Calculated properties

- Cs2KMn(CN)6 (space group P21/c): r2SCAN and HSE06 highest LO frequency of the IR-active modes 2163 cm^-1
- MgHgCd2S4 (space group I-42m): r2SCAN and r2SCAN+rVV10 highest LO frequency of the IR-active modes 375 cm^-1
- triclinic Ba3Nb2O2(PO4)4 (space group P-1, triclinic): DFT-r2SCAN highest LO frequency of the IR-active modes 1185 cm^-1
- orthorhombic ZrGeTeSe3 (space group Cmc21, orthorhombic): r2SCAN and r2SCAN+rVV10 highest LO frequency of the IR-active modes 276 cm^-1
- rhombohedral yttrium cyanamide (Y2(CN2)3) (space group R-3c, rhombohedral): DFT-r2SCAN highest LO frequency of the IR-active modes 2253 cm^-1
- SiSe2 (space group P21/c): r2SCAN and r2SCAN+rVV10 highest LO frequency of the IR-active modes 495 cm^-1
- rhombohedral Ba2SrTeO6 (space group R-3, rhombohedral): DFT-r2SCAN highest LO frequency of the IR-active modes 712 cm^-1
- fluoro-tremolite Ca2Mg5Si8O22F2: DFT-r2SCAN highest LO frequency of the IR-active modes 1177 cm^-1
- triclinic MgSe2O7 (space group P-1, triclinic): DFT-r2SCAN highest LO frequency of the IR-active modes 1024 cm^-1
- chalcopyrite GaAlAs2 (space group I-42d): DFT-r2SCAN highest LO frequency of the IR-active modes 377 cm^-1
- monoclinic SrP3 (space group C2/m, monoclinic): DFT-r2SCAN highest LO frequency of the IR-active modes 442 cm^-1
- triclinic nickel(II) metavanadate: PBEsol+U highest LO frequency of the IR-active modes 1023 cm^-1